First-principles data

Compound & Space group & Case & Functional & Remark & Result \\
\hline
Li2MgGeSe4 & I-42m & - & HSE06 & - & theoretical E_gap 2.75 eV \\
AlTaK2O6 & Fm-3m & -4.5% uniaxial strain along [001] & HSE06 & - & atomic volume 11.6 Å³ per atom \\
Cu8GaGe2 & Immm & - & HSE06 & - & atomic volume 13.2 Å³ per atom \\
CdMg3GeO6 & R3m & - & r2SCAN & - & atomic volume 12.3 Å³ per atom \\
Cs2N3I & P4/mbm & - & TASK & - & electron effective mass m* 0.99 m_e \\
Ba2ZnB2O6 & R-3m & - & MACE-MPA-0+D3(BJ) (machine-learned potential) & - & formation energy from the elements -2.68 eV per atom \\
GaMnInF6 & P312 & - & LDA & - & polycrystalline shear modulus in the Voigt-Reuss-Hill approximation 11.87 GPa; Young's modulus (Voigt–Reuss–Hill average) 32.74 GPa; elastic constant C11 88.79 GPa; elastic constant C12 63.53 GPa; elastic constant C13 33.40 GPa; elastic constant C33 37.43 GPa \\
Fe4Sb5O13 & P-1 & - & PBEsol & not the ground state & atomic volume 14.3 Å³ per atom \\